Computed values

cubic BaHfAl4 [F-43m, no. 216], Ta atom occupying a Hf lattice site, 1 in 4 by WC (remark: doubtful: it includes the strain energy of another functional's geometry) → energy of substitution 1.4 eV
trigonal Hf2MoSiC4 [P3m1, no. 156], Ti atom occupying a Hf lattice site (site 1 of 2), 1 in 8 by PET-OMat-S (machine-learned potential) (remark: doubtful: it relaxed to a cell whose proportions differ from the given one's by over 8%) → energy of substitution 0.0 eV
monoclinic B3Al4NAs6 [Cm, no. 8], Si atom occupying a B lattice site (site 1 of 3), 1 in 9 by AM05 (remark: doubtful: it includes the strain energy of another functional's geometry) → energy of substitution 0.3 eV
cubic ordered Al0.25Ga0.75P [P-43m, no. 215], Cd atom occupying an Al lattice site, 1 in 4 by r2SCAN (remark: doubtful: it includes the strain energy of another functional's geometry) → energy of substitution 2.1 eV